DFT-PBEsol run on orthorhombic GeHfO8Zr2 (space group Cmm2, orthorhombic) finished: formation energy = -2.98 eV/atom
vdW-DF-C09 run on orthorhombic Pt5Ti (space group Cmmm, orthorhombic) (remark: doubtful: it includes the strain energy of another functional's geometry) finished: formation energy = -0.64 eV/atom
DFT (r2SCAN) run on orthorhombic At2H4Li5Na (space group C222, orthorhombic) finished: formation energy = -0.66 eV/atom
LAK run on tetragonal Ba3GaO5 (space group I4/mcm, tetragonal) (remark: doubtful: it includes the strain energy of another functional's geometry) finished: formation energy = -2.57 eV/atom
hybrid DFT (HSE06) run on hexagonal Cu3Ru (space group P-6m2, hexagonal) finished: formation energy = 0.20 eV/atom
PET-OMat-S (machine-learned potential) run on CaPtCu2 (space group R3m) finished: formation energy = -0.37 eV/atom
DFT (r2SCAN) run on Mg3Y3ZnSi2 (space group P-62m) finished: formation energy = -0.58 eV/atom
rVV10 run on Co2NiIn3 (space group C2/m) (remark: doubtful: it includes the strain energy of another functional's geometry) finished: formation energy = 0.26 eV/atom
hybrid DFT (HSE06) run on rhombohedral AlAsBSb (space group R3m, rhombohedral) (remark: doubtful: it includes the strain energy of another functional's geometry) finished: formation energy = 0.28 eV/atom
vdW-DF3-opt1 run on tetragonal BaGeSi2Zn (space group I-4m2, tetragonal) (remark: doubtful: it includes the strain energy of another functional's geometry) finished: formation energy = -0.26 eV/atom
SCAN+rVV10 run on Zr6Ti4CuAg (space group I4/mmm) finished: formation energy = -0.02 eV/atom
MACE-MPA-0+D3(BJ) (machine-learned potential) run on Sb4O7 (space group P-1) finished: formation energy = -1.56 eV/atom
DFT (r2SCAN) run on orthorhombic F3Li2Na (space group Immm, orthorhombic) finished: formation energy = -3.05 eV/atom
DFT (r2SCAN) run on orthorhombic PdY (space group Cmcm, orthorhombic) finished: formation energy = -0.95 eV/atom; vs measured: PdY (phase not stated): formation enthalpy = -190 kJ/mol, or -0.984 eV/atom (298 K, high temperature calorimetry)
DFT (r2SCAN) run on rhombohedral C2MoV2 (space group R-3m, rhombohedral) finished: formation energy = -0.37 eV/atom
rev-vdW-DF2 run on rhombohedral Ge3Pb2SiSn4 (space group R3m, rhombohedral) finished: formation energy = 0.20 eV/atom